| Formula | Symmetry | System | Method | Result | expt. |
|---|---|---|---|---|---|
| brookite O2Ti | - | (010)-oriented surface, t_film = 9.2 Å | HSE | CBM depth below vacuum 4.8 eV | O2Ti (phase not stated): electron affinity 4.1 eV |
| double perovskite MgO6Sr2W | #87 | (100)-oriented surface, t_film = 5.6 Å | GGA-PBE | ionization potential (IP) 4.8 eV | - |